Calculations on L12 titanium trialuminide with r²SCAN yield a magnetic moment of 0.0 μ_B/atom.
Calculations on CuV2Te4 [Fd-3m] with r2SCAN+rVV10 yield a magnetic moment of 0.5 μ_B/atom.
With r2SCAN+rVV10, we obtain for Si2BAs [R3m] a magnetic moment of 0.0 μ_B/atom.
Calculations on Li2GeVO5 [P4/nmm] with r2SCAN+rVV10 yield a magnetic moment of 0.0 μ_B/atom.
Calculations on NASICON sodium zirconium phosphate with r2SCAN+rVV10 yield a magnetic moment of 0.0 μ_B/atom.
With r2SCAN+rVV10, we obtain for Ca10Pb3Bi3 [P-62m] a magnetic moment of 0.0 μ_B/atom.
With r2SCAN+rVV10, we obtain for Ba2Ni2Si [R-3m] (remark: the magnetic order is undecided) a magnetic moment of 0.2 μ_B/atom.
Calculations on Cd3ZnS4 [I-42m] with r2SCAN+rVV10 yield a magnetic moment of 0.0 μ_B/atom.
Calculations on Cr15Ta16O84(SO4) [R3m] with r2SCAN+rVV10 yield a magnetic moment of 0.0 μ_B/atom.
Calculations on Mg5CdO6 [C2/m] with r2SCAN+rVV10 yield a magnetic moment of 0.0 μ_B/atom.
With r²SCAN, we obtain for thallium metaborate (TlBO2) [P41] a magnetic moment of 0.0 μ_B/atom.
Calculations on NiIn2O4 [Imma] with HSE06 yield a magnetic moment of 0.0 μ_B/atom.
Calculations on Cs10NbAsS8Cl4 [Imm2] with HSEsol yield a magnetic moment of 0.0 μ_B/atom.
Calculations on Ag24OsP7Te32 [P1] with r2SCAN+rVV10 yield a magnetic moment of 0.0 μ_B/atom.
With HSE06, we obtain for orthorhombic lutetium tungstate a magnetic moment of 0.0 μ_B/atom.
Calculations on Pb2HgO2(SO4) [P-1] with r²SCAN yield a magnetic moment of 0.0 μ_B/atom.
Calculations on CdZn15Ga8O16N8 [P1] with B3LYP yield a magnetic moment of 0.0 μ_B/atom.
With r2SCAN+rVV10, we obtain for In2(N2H6)F8·2H2O [P-1] a magnetic moment of 0.0 μ_B/atom.
Calculations on SrLaPt2P2 [P-6m2] with r²SCAN yield a magnetic moment of 0.0 μ_B/atom.
With r2SCAN+U, we obtain for Sr2Ti6O13 [C2/m] a magnetic moment of 0.0 μ_B/atom.
With r2SCAN+rVV10, we obtain for Mg8Cd16Zn7MnSe32 [I-4] (remark: the magnetic order is undecided) a magnetic moment of 0.1 μ_B/atom.
Calculations on Pt3Bi4Te2 [P31m] with PBEsol yield a magnetic moment of 0.0 μ_B/atom.
Calculations on HfTaGe [I4/mmm] with r2SCAN+rVV10 yield a magnetic moment of 0.0 μ_B/atom.
Calculations on Ta2Mo3 [I4/mmm] with r²SCAN yield a magnetic moment of 0.0 μ_B/atom.
Calculations on Tl7Bi [I4/mmm] with r2SCAN+rVV10 yield a magnetic moment of 0.0 μ_B/atom.
With r²SCAN, we obtain for Pd6Zn3In [P21/m] a magnetic moment of 0.0 μ_B/atom.
With PBEsol, we obtain for BaMg12 [I4/mmm] a magnetic moment of 0.0 μ_B/atom.
With r2SCAN+D4, we obtain for rhombohedral antimony selenide [R-3m] a magnetic moment of 0.0 μ_B/atom.
Calculations on HfTeO5 [C2/c] with r²SCAN yield a magnetic moment of 0.0 μ_B/atom.
Calculations on LaHBr2 [P63/mmc] with rev-vdW-DF2 yield a magnetic moment of 0.0 μ_B/atom.
With HSE06, we obtain for Sc2(CN2)3 [R-3c] a magnetic moment of 0.0 μ_B/atom.
Calculations on chalcopyrite MgSnAs2 [I-42d] with r2SCANh yield a magnetic moment of 0.0 μ_B/atom.